| crystal | symmetry | system | functional | formation energy [eV atom⁻¹] |
|---|---|---|---|---|
| Zn4TeSSe2 | I-4 | 1 + 1 superlattice | PBEsol | -0.6 |